Computed values

Crystal	Symmetry	System	Theory	Remark	Result
BiHf17Ti6O48	Cm	-	DFT-r2SCAN	-	calculated band gap 0.54 eV
(0001)-oriented rhombohedral cesium orthoborate surface	No. 167	-	G0W0 from r²SCAN, with the vacuum from r²SCAN	-	IP (G0W0, most stable surface) 2.81 eV; G0W0 electron affinity -0.94 eV
(0 1 2)-oriented orthorhombic ordered Sn<sub>0.5</sub>Ge<sub>0.5</sub>Se surface	No. 26	-	r²SCAN+rVV10	-	surface formation energy 0.36 J/m^2
tetragonal Hf<sub>2</sub>GaMg<sub>2</sub>Lu<sub>3</sub>O<sub>12</sub>	No. 142	-	DFT-r2SCAN	-	bulk elastic modulus 159 GPa
monoclinic Ca<sub>2</sub>SbN<sub>3</sub>	No. 12	-	DD-r²SCANH with spin-orbit coupling	-	calculated band gap 2.66 eV
(1 1 0)-oriented tetragonal AlCd<sub>2</sub>LiTe<sub>4</sub> surface	No. 121	-	r²SCAN+rVV10	about 0.4 eV less on a face of like energy	ionisation energy I at the semilocal level 5.82 eV; E<sub>vac</sub> − E<sub>CBM</sub> (semilocal DFT) 3.73 eV
(10-11)-oriented hexagonal Ir<sub>3</sub>Ni<sub>2</sub>La surface	No. 191	spin polarization neglected	DFT-PBEsol	-	surface formation energy 2.36 J/m^2
monoclinic ZnCu<sub>2</sub>GeO<sub>4</sub>	No. 12	-	DFT-r2SCAN	no self-trapped carrier was found	E<sub>ST</sub> (electron) 0.00 eV
orthorhombic NaLi<sub>2</sub>Ga<sub>2</sub>O<sub>6</sub>B	No. 36	-	r²SCAN+rVV10	-	theoretical density 3.69 g/cm3; decomposition energy (negative if stable) 29 meV/atom; cohesive energy 5.11 eV/atom
(3 2 1)-oriented orthorhombic MgLi<sub>4</sub>O<sub>3</sub> surface	No. 73	-	DFT-r2SCAN	-	ΔE<sub>ads</sub> of undissociated H<sub>2</sub> at the r²SCAN level -0.07 eV
wolframite indium tantalate	No. 13	-	DFT-r2SCAN	-	formation energy per atom -2.63 eV/atom
cubic Si<sub>33</sub>C<sub>31</sub>	No. 215	-	DFT-r2SCAN	-	net magnetic moment μ 0.00 μ_B/atom